DFT results

Within PET-OMat-S (machine-learned potential), monoclinic Nb4C3N2 (No. 12) (remark: doubtful: the cell and its end members may not have kept one structure) is found to have an alloy formation enthalpy from the I4/m parent compounds Nb4N5 and Nb4C5 of -2.412 meV per atom.